First-principles data

Formula, Space group, Theory, Lowest optical phonon at the zone centre (negative if imaginary) [cm⁻¹]
CdSnPAs, R3m, MACE-MPA-0 (machine-learned potential), 52.40